First-principles data

Au14InSb (No. 38) was studied in r2SCAN, where its mean atoms-in-molecules (AIM) basin volume for Au equals 18.5 Å³, its mean atoms-in-molecules (AIM) basin volume for In equals 15.6 Å³ and its mean atoms-in-molecules (AIM) basin volume for Sb equals 19.1 Å³.
Within r2SCAN, Ra2OsH6 (No. 225) is found to have a mean atoms-in-molecules (AIM) basin volume for Ra of 30.6 Å³, a mean atoms-in-molecules (AIM) basin volume for Os of 19.4 Å³ and a mean atoms-in-molecules (AIM) basin volume for H of 10.1 Å³.
Y10Sn3Sb3 (No. 189) was studied in r2SCAN, where its mean atoms-in-molecules (AIM) basin volume for Y equals 20.3 Å³, its mean atoms-in-molecules (AIM) basin volume for Sn equals 41.5 Å³ and its mean atoms-in-molecules (AIM) basin volume for Sb equals 40.8 Å³.
Cs3Nd2ErS6 (No. 12) was studied in r2SCAN+rVV10, where its mean atoms-in-molecules (AIM) basin volume for Cs equals 35.8 Å³, its mean atoms-in-molecules (AIM) basin volume for Nd equals 19.3 Å³, its mean atoms-in-molecules (AIM) basin volume for Er equals 15.2 Å³ and its mean atoms-in-molecules (AIM) basin volume for S equals 32.9 Å³.
Within r2SCAN, Cu3MnSe4 (No. 215) is found to have a mean atoms-in-molecules (AIM) basin volume for Cu of 14.3 Å³, a mean atoms-in-molecules (AIM) basin volume for Mn of 11.2 Å³ and a mean atoms-in-molecules (AIM) basin volume for Se of 29.9 Å³.
Within r2SCAN, skutterudite FeSb3 is found to have a mean atoms-in-molecules (AIM) basin volume for Fe of 13.7 Å³ and a mean atoms-in-molecules (AIM) basin volume for Sb of 27.7 Å³.
C5H5NO3S (No. 14) was studied in r2SCAN+rVV10, where its mean atoms-in-molecules (AIM) basin volume for C equals 9.8 Å³, its mean atoms-in-molecules (AIM) basin volume for H equals 4.4 Å³, its mean atoms-in-molecules (AIM) basin volume for O equals 17.3 Å³, its mean atoms-in-molecules (AIM) basin volume for N equals 13.2 Å³ and its mean atoms-in-molecules (AIM) basin volume for S equals 5.0 Å³.
K2U3TaO12 (No. 12) was studied in r2SCAN+U, where its mean atoms-in-molecules (AIM) basin volume for K equals 22.1 Å³, its mean atoms-in-molecules (AIM) basin volume for U equals 14.8 Å³, its mean atoms-in-molecules (AIM) basin volume for Ta equals 9.0 Å³ and its mean atoms-in-molecules (AIM) basin volume for O equals 16.9 Å³.
Within r2SCAN, Ni2CoSe4 (No. 74) is found to have a mean atoms-in-molecules (AIM) basin volume for Ni of 12.2 Å³, a mean atoms-in-molecules (AIM) basin volume for Co of 10.1 Å³ and a mean atoms-in-molecules (AIM) basin volume for Se of 21.4 Å³.
BaCaLaBiO6 (P-1) was studied in r2SCAN, where its mean atoms-in-molecules (AIM) basin volume for Ba equals 22.9 Å³, its mean atoms-in-molecules (AIM) basin volume for Ca equals 13.6 Å³, its mean atoms-in-molecules (AIM) basin volume for La equals 18.2 Å³, its mean atoms-in-molecules (AIM) basin volume for Bi equals 12.6 Å³ and its mean atoms-in-molecules (AIM) basin volume for O equals 15.5 Å³.
CuHfF6 (C2/m) was studied in r2SCAN+U, where its mean atoms-in-molecules (AIM) basin volume for Cu equals 8.7 Å³, its mean atoms-in-molecules (AIM) basin volume for Hf equals 9.8 Å³ and its mean atoms-in-molecules (AIM) basin volume for F equals 15.9 Å³.
Within r2SCAN+rVV10, La2CuSe4 (P21/m) is found to have a mean atoms-in-molecules (AIM) basin volume for La of 21.3 Å³, a mean atoms-in-molecules (AIM) basin volume for Cu of 13.4 Å³ and a mean atoms-in-molecules (AIM) basin volume for Se of 29.0 Å³.
AmOBr (No. 129) was studied in r2SCAN, where its mean atoms-in-molecules (AIM) basin volume for Am equals 19.0 Å³, its mean atoms-in-molecules (AIM) basin volume for O equals 11.8 Å³ and its mean atoms-in-molecules (AIM) basin volume for Br equals 34.9 Å³.
Within r2SCAN, TaNi6Al (No. 123) is found to have a mean atoms-in-molecules (AIM) basin volume for Ta of 12.1 Å³, a mean atoms-in-molecules (AIM) basin volume for Ni of 12.4 Å³ and a mean atoms-in-molecules (AIM) basin volume for Al of 5.4 Å³.
Ta2W2O11 (No. 5) was studied in r2SCAN, where its mean atoms-in-molecules (AIM) basin volume for Ta equals 10.9 Å³, its mean atoms-in-molecules (AIM) basin volume for W equals 8.8 Å³ and its mean atoms-in-molecules (AIM) basin volume for O equals 16.0 Å³.
K2PtTeSe (No. 44) was studied in r2SCAN+rVV10, where its mean atoms-in-molecules (AIM) basin volume for K equals 21.8 Å³, its mean atoms-in-molecules (AIM) basin volume for Pt equals 27.6 Å³, its mean atoms-in-molecules (AIM) basin volume for Te equals 40.1 Å³ and its mean atoms-in-molecules (AIM) basin volume for Se equals 34.3 Å³.
Within r2SCAN, FePd5Zn2 (No. 55) is found to have a mean atoms-in-molecules (AIM) basin volume for Fe of 10.4 Å³, a mean atoms-in-molecules (AIM) basin volume for Pd of 16.3 Å³ and a mean atoms-in-molecules (AIM) basin volume for Zn of 11.1 Å³.
Mo4O11 (P1) was studied in r2SCAN+U, where its mean atoms-in-molecules (AIM) basin volume for Mo equals 9.9 Å³ and its mean atoms-in-molecules (AIM) basin volume for O equals 15.9 Å³.
Within r2SCAN, Nb2Ga (I4/mcm) is found to have a mean atoms-in-molecules (AIM) basin volume for Nb of 17.1 Å³ and a mean atoms-in-molecules (AIM) basin volume for Ga of 16.8 Å³.
Within r2SCAN, Co2WAl (P4/mmm) is found to have a mean atoms-in-molecules (AIM) basin volume for Co of 14.7 Å³, a mean atoms-in-molecules (AIM) basin volume for W of 14.6 Å³ and a mean atoms-in-molecules (AIM) basin volume for Al of 5.5 Å³.
AuNb2Te4 (C2/m) was studied in r2SCAN+rVV10, where its mean atoms-in-molecules (AIM) basin volume for Au equals 22.5 Å³, its mean atoms-in-molecules (AIM) basin volume for Nb equals 16.0 Å³ and its mean atoms-in-molecules (AIM) basin volume for Te equals 29.7 Å³.
BaSrMgSbAs (No. 36) was studied in r2SCAN+rVV10, where its mean atoms-in-molecules (AIM) basin volume for Ba equals 29.2 Å³, its mean atoms-in-molecules (AIM) basin volume for Sr equals 22.6 Å³, its mean atoms-in-molecules (AIM) basin volume for Mg equals 8.0 Å³, its mean atoms-in-molecules (AIM) basin volume for Sb equals 60.7 Å³ and its mean atoms-in-molecules (AIM) basin volume for As equals 45.4 Å³.
IrPt2Au (No. 166) was studied in r2SCAN, where its mean atoms-in-molecules (AIM) basin volume for Ir equals 14.7 Å³, its mean atoms-in-molecules (AIM) basin volume for Pt equals 15.6 Å³ and its mean atoms-in-molecules (AIM) basin volume for Au equals 16.1 Å³.
C15H19AuClN3O (No. 4) was studied in r2SCAN+rVV10, where its mean atoms-in-molecules (AIM) basin volume for N equals 12.4 Å³, its mean atoms-in-molecules (AIM) basin volume for H equals 6.6 Å³, its mean atoms-in-molecules (AIM) basin volume for Au equals 33.5 Å³, its mean atoms-in-molecules (AIM) basin volume for C equals 9.6 Å³, its mean atoms-in-molecules (AIM) basin volume for O equals 18.9 Å³ and its mean atoms-in-molecules (AIM) basin volume for Cl equals 31.4 Å³.